Computed values

Calculations on an ordered monolayer of C6H6O (R-OH → RO* + ½ H2, R = phenyl) on pristine (110) facet of Mo (3.58 molecules per nm², 1 per cell) with BEEF-vdW on rev-vdW-DF2 geometries (remark: not checked against measurements; a ring has leant over, and binds through its carbons) yield a reaction energy per molecule relative to the uncoated surface and gas-phase molecules (negative = favorable) of -1.22 eV. Calculations on the reaction O-H* + Si3H8 → O-SiH2(SiH3)* + SiH4 (first ligand exchange) on α-cristobalite SiO2(101) with a single-silanol density of 4.9 nm⁻² (1.63 nm² cell) with r2SCAN+rVV10 yield a vacuum-referenced highest occupied level of the unreacted slab of -8.31 eV, a lowest unoccupied orbital energy of the unreacted slab on the vacuum scale of -1.59 eV, an outward dipole moment of the cell at the transition state relative to the unreacted surface of -0.18 e Å and a Hirshfeld net atomic charge of the reacting oxygen in the activated complex of -0.18 e.